Calculated properties

1. clean Ru(0001) surface, reaction [C4H9S]* + AlCl3 → Cl* + [C4H9S]AlCl2* at a full inhibitor layer of butanethiol (bound by BuSH → C4H9S* + ½ H2; 5.7 per nm²), less one molecule per cell,, 1.57 nm² cell, gas at 10 Pa: transition-state theory on r²SCAN+rVV10 (remark: not checked against measurements; a higher saddle may lie on the way; an unconfirmed saddle; with estimated vibrations) Arrhenius activation energy Ea with the adsorbed state as initial state, T = 250 °C 0.77 eV, log10 of the prefactor of the reaction from the adsorbed state in s⁻¹ at 250 °C 13.1, log10[k(250 °C)/s⁻¹] for the adsorbed precursor state reacting 5.7, log10 kr (reverse reaction, kr in s⁻¹) at 250 °C 12.5, base-10 logarithm of the per-site forward rate in s⁻¹ at 250 °C, assuming no reverse reaction 4.3
2. a-SiO2 (4.1 OH/nm²), reaction O-H* + HfCp(NMe2)3 → O-Hf(C5H5)(NMe2)2* + HNMe2 (HfCp(NMe2)3 = (cyclopentadienyl)tris(dimethylamido)hafnium) at a full inhibitor layer of 1,3-dimethylimidazol-2-ylidene (bound by IMe + H* → C5H9N2*; 0.7 per nm²), 1.45 nm² cell: optB88-vdW//r²SCAN+rVV10 (remark: not checked against measurements; one patch of a glass that a learned potential made; the slab has a lower form) reaction energy from the separated reactants to the adsorbed products -2.34 eV
3. third transition state in the aqueous cleavage of the Si-N bond of Si(NH2)3-N(SiH3)2 (a cluster model of silicon nitride) by HF with H3PO4, 3 further explicit waters, etchant at 1 mol/L, its parts already together, associative path; at this point: Si-O forms and 2 H transfers: B3LYP-D4/C-PCM r(Si–N_leaving) 1.752 Å, magnitude of the imaginary frequency ν‡ 74 cm⁻¹, forming Si–O bond distance 2.812 Å, attack angle relative to the bond to the leaving group 167 °
4. Σ35 (513)[11-2] symmetric tilt grain boundary in CsCl-type IrAl: PBEsol (remark: not checked against measurements) grain-boundary energy, γGB 1.565 J/m²
5. N-substituted 4H-SiC (P63mc, 2.78% of C atoms replaced, dopant density 1.3×10²¹ cm⁻³), periodic array of neutral dopants, site beside 4 Si (hexagonal), at the undoped r2SCAN lattice, site symmetry 3m, no spin-orbit coupling: LAK on r²SCAN geometries (remark: the same calculation in HSE06 missed its lab check; another form is close in energy, and other methods may prefer it) theoretical bandgap shift upon doping, measured between the host-like band edges -0.003 eV
6. CH3NH2* → CH2NH2* + H* on N/Ti-terminated TiN(100): rev-vdW-DF2 (remark: this method missed its lab check) activation energy from the adsorbed reactant 1.57 eV, TS energy vs. gas-phase reactant 0.55 eV
7. trimolybdenum silicide (Pm-3n), interstitial Si (Si(i)): PBEsol (remark: the same calculation in r2SCAN missed its lab check on diffusion in compounds; its lowest form is Si on Mo's site plus Mo interstitial; a lower path may exist; the path's top is no true saddle, so the barrier is a little low) migration energy ΔEm 0.53 eV, Q (formation plus migration), stoichiometric crystal at 300 °C 6.91 eV, saddle-point energy relative to the unreconstructed defect 0.01 eV
8. Sn_Al in Al3Ta(110) (Al-terminated, top-plane site): rev-vdW-DF2 z(Sn) − z(top atoms of clean surface) 0.39 Å, displacement Δr of Sn from its nominal lattice site 0.39 Å, Sn–Al NN distance 2.79 Å, Sn–Ta NN distance 3.06 Å, AIM atomic charge q_Sn -0.75 e, largest shift in a host atom's position 0.08 Å
9. F occupying the oxygen site in amorphous 1:3:6 In-Ga-Zn oxide, at an O site originally bonded to Ga at 1.82 Å, Ga at 1.90 Å, Zn at 2.02 Å, Fermi level at the conduction band minimum, against ½F2 and ½O2: HSE06 (remark: a learned potential made the glass; not checked against measurements; one site in one model) E_f (q = +1) -0.78 eV
10. N occupying the oxygen site in amorphous 2:1:1 In-Ga-Zn oxide, at an O site originally bonded to Ga at 1.83 Å, Ga at 1.84 Å, Zn at 2.03 Å: HSE06 (relaxed in HSE06) (remark: a learned potential made the glass; not checked against measurements, and a related check on crystals missed; one site in one model) (+/0) thermodynamic transition level below the conduction band edge 0.68 eV, (0/−) thermodynamic transition level below the conduction band edge 0.93 eV, (+/−) thermodynamic transition level above the valence band edge 1.70 eV, (+/0) thermodynamic transition level above the valence band edge 1.82 eV, (0/−) thermodynamic transition level above the valence band edge 1.58 eV
11. the reaction 11 Al3Ti(s) + Ti(CH3CH(CH3)O)4(g) → 4/3 Al2O3(s) + 12 TiC(s) + 91/3 Al(s) + 14 H2(g): RPBE//rev-vdW-DF2 (remark: this method missed its lab check, putting depositions too far uphill) electronic reaction energy ΔEr -2.37 eV, reaction free energy at 200 °C with each gas at 1 bar -12.86 eV, reaction free energy at 300 °C with each gas at 1 bar -14.35 eV, reaction free energy at 400 °C with each gas at 1 bar -15.86 eV
12. amorphous HfO2 with 6.7 OH per nm², tricarbonyl(1,3-cyclohexadiene)ruthenium adsorbed, 1.19 nm² cell: optB88-vdW//r²SCAN+rVV10 (remark: not checked against measurements; one patch of a glass that a learned potential made) non-dissociative adsorption energy (negative if bound) -1.14 eV